Simulation summary

Calculations on an N vacancy near the interface of pseudomorphic Al0.25Ga0.75N on GaN(0001) (3.5 Å into the Al0.25Ga0.75N from interface 1, the Ga face, (0001), of GaN against Al0.25Ga0.75N, total charge +2, reaction: H in the N vacancy → the vacancy + H on a nearby anion) with HISS (remark: one path at one site in one model; not checked against measurements) yield a forward reaction barrier of 2.53 eV, a back-reaction barrier, Eb,rev of 1.00 eV and a total-energy change from initial to final state of 1.53 eV.